Q: What does r2SCAN+rVV10 give for Pca2₁ ZrO2 with 6.25% Al on cation sites, compensated by vacancies on 1.56% of O sites (fully relaxed, single Zr30Al2O63 SQS)?
A: The calculated density is 5.866 g/cm3 and the effective polar phonon frequency ω_eff is 273 1/cm.

Task: estimate the r2SCAN+rVV10 result for ZrO2:(Mg,Nb) in the polar Pca2₁ phase, on 3.12% and 6.25% of cation sites respectively (fully relaxed, single Zr29Nb2MgO64 SQS).
Answer: calculated density 5.983 g/cm3 and effective polar phonon frequency ω_eff 303 1/cm

Task: estimate the rev-vdW-DF2 result for solid Zr(C5Me5)(C7H15N2)(Me)2 (C7H15N2 has SMILES CCN=C[N-]C(C)(C)C) (P21/c molecular crystal, primitive cell of 4 formula units, disorder represented by an ordered model).
Answer: crystal density 1.310 g/cm3 and lattice constant along the unique axis 11.533 Å

Q: What does DFT (PBEsol) give for antisite disorder in Al3 Os2 (space group I4/mmm) (long-range order parameter 0.75, where 1 is ordered and 0 random, begun with parallel moments)?
A: The theoretical density is 11.0 g/cm3 and the volume change relative to the perfect crystal with the same number of lattice sites (uncertainty at least 0.5 percentage points) is 2.3 %.

Q: What does rev-vdW-DF2 give for solid Zr(C5Me5)(CH6B)3 (CH6B has SMILES [BH3-]C) (molecular crystal, space group P43, 4 formula units per primitive cell)?
A: The crystal density is 1.212 g/cm3, the lattice constant a is 7.806 Å and the lattice constant c is 28.151 Å.

Q: What does r2SCAN+rVV10 give for polar orthorhombic (Pca21) HfO2 with Ba on 6.25% of the cation sites and compensating vacancies on 3.12% of the O sites (stress-free, one quasi-random Hf30Ba2O62 cell)?
A: The calculated density is 10.177 g/cm3 and the effective polar phonon frequency ω_eff is 297 1/cm.

Q: What does r2SCAN+rVV10 give for amorphous Al3O3N (remark: a learned potential made the glass)?
A: The ρ_m is 3.19 g/cm3.

Task: estimate the r2SCAN+rVV10 result for the polar o-phase of Hf0.5Zr0.5O2 (Pca2₁) ((011) film, +1% biaxial strain, one Hf16Zr16O64 SQS).
Answer: calculated density 8.174 g/cm3 and effective polar phonon frequency ω_eff 300 1/cm